* CsK$_4$CuBi$_2$ in R$\bar{3}$m: HSE06 hybrid DFT formation energy -0.38 eV/atom
* Li$_2$AgAsSe$_2$S$_2$ in Fmm2: MVS mean electron effective mass 0.57 m_e
* Sc6Ir5Pt in Cmmm, neutral Sc vacancy (next to 7 Ir, 1 Pt and 6 Sc), 36-atom cell, from the pure elements: PET-MAD-S 1.6 (machine-learned potential) formation energy 3.94 eV
* ThNI in P4/nmm, 2D slab, 3 layers: MS2 theoretical smallest direct gap 2.934 eV